rhombohedral CrNaSe2 (R-3m, rhombohedral), (11-20) facet, d_slab = 7.6 Å / HSEsol / E_vac − E_VBM: 5.10 eV
ScAlN2 (I41/amd), (001) surface, 8.3 Å film / BLYP (remark: doubtful: it includes the strain energy of another functional's geometry) / surface energy: 0.95 J m⁻²
orthorhombic Co3Cu2 (Immm, orthorhombic) / SevenNet-l3i5 (machine-learned potential) / volume per atom: 11.2 Å3/atom
B2 CoFe (Pm-3m, cubic), neutral Fe vacancy, supercell of 32 atoms / PBEsol / average DOS within approximately ±0.4 eV of the Fermi level: 0.632 states/eV per atom / DOS spin polarization near E_F: -44.01 % / total spin magnetic moment of the cell: 68.05 μ_B / maximum atom-resolved spin moment: 2.751 μ_B
tetragonal MgO2Pb (P4/nmm, tetragonal), (100) facet, d_slab = 6.0 Å / PBEsol / E_vac − E_VBM: 4.69 eV
alpha-Ga2O3 (R-3c), (0001) surface, 6.7 Å film / r²SCAN / electron affinity: 3.58 eV [measured: Ga2O3 (C2/m): electron affinity 4 eV (approximate)]
4H-tin disulfide, nanosheet, number of layers: 1 / HSE06@PBE / E_vac − E_VBM: 7.31 eV [measured: SnS2 (P-3m1): ionisation energy 6.44 eV (single crystal, 300 K, slight surface contamination, possible band bending, XPS)]
Si4Sn3Ge (Pm) / PBE / volume per atom: 26.3 Å3/atom